DFT results

Compound; Space group; System; Functional; Remark; Anisotropic component (A∥ − A_iso)/2 of the ⁹¹Zr hyperfine tensor [MHz]
ordered Hf0.5Zr0.5O2; Pc, no. 7; Ga_Hf, polar orthorhombic phase, Hf and Zr in alternate (001) planes, charge +1, spin 1, about C1 symmetry, nucleus: Zr with 7 O at 2.02 to 2.35 Å, 2.35 Å from the atom with the most spin; r2SCAN on HSE06 geometries; "a lower, rearranged state exists; the isotropic part lacks core polarization; in a test radical the isotropic part was over 25% off the all-electron value"; 0.25
monoclinic ZrO2; P21/c; interstitial H next to interstitial H, charge +1, spin 1/2, about C1 symmetry, nucleus: Zr with 7 O at 2.04 to 2.32 Å, 4.0 Å from the atom with the most spin; hybrid DFT (HSE06); "hardly checked against measurements for such a metal; this charge is never the stable one; the orbital term is left out, and may be large; the isotropic part lacks core polarization"; 0.81
zirconium orthosilicate; I41/amd, no. 141; V_Zr, charge +1, spin 1/2, about C1 symmetry, nucleus: Zr with 8 O at 2.09 to 2.30 Å, 4.21 Å from the atom with the most spin; r2SCAN on HSE06 geometries; "the state is in doubt; the isotropic part lacks core polarization; in a test radical the isotropic part was over 25% off the all-electron value"; -0.18